First-principles data

When a sheet of MgBi2Te4 (R-3m) (2 layers) is calculated with rVV10, the hole mass (harmonic mean over directions) is 0.771 m_e. When rhombohedral HgMnO3 (R-3) is calculated with r2SCAN+rVV10, the largest spin moment on one atom is 2.603 μB. We ran PBEsol on Ni2SnS4 (Fd-3m) and found that its volume is 17.7 Å³ per atom. We ran PBEsol on W_Nb^{0} (site 1 of 5) in tetragonal Nb14WZn (P4/mmm) (periodic cell with 32 atoms) and found that its density of states within about 0.4 eV of the Fermi level is 1.035 states/eV per atom. We ran PBEsol on a neutral Sb vacancy (site 1 of 4) in In2AlPSb2 (Cm) (36-atom cell, from the pure elements) and found that its formation energy is 1.87 eV. We ran mBEEF on monoclinic ordered LaAl0.5Ga0.5O3 (P21/c) and found that its mean electron effective mass is 0.95 electron masses. When a (010)-oriented monoclinic ordered In0.5Ga0.5As0.5Sb0.5 surface (Cm) (10.8 Å thick layer) is calculated with r2SCAN, the calculated band gap is 0.93 eV. When a (11-20)-oriented trigonal Ba2Zn2O2SeTe surface (P3m1) (8.4 Å thick layer) is calculated with PBEsol, the ionization potential is 4.32 eV.